Computed values

tetragonal RbAgBr$_3$ (space group I4/m), neutral Rb vacancy, 30-atom cell by DFT (PBEsol) -> density of states within about 0.4 eV of the Fermi level 0.365 states/eV per atom
TaNi3Al2 (space group P4/mmm) by vdW-DF (remark: doubtful: the average over energy may be far from the value at the Fermi level itself, and can even change the other way) -> density of states within about 0.4 eV of the Fermi level 0.648 states/eV per atom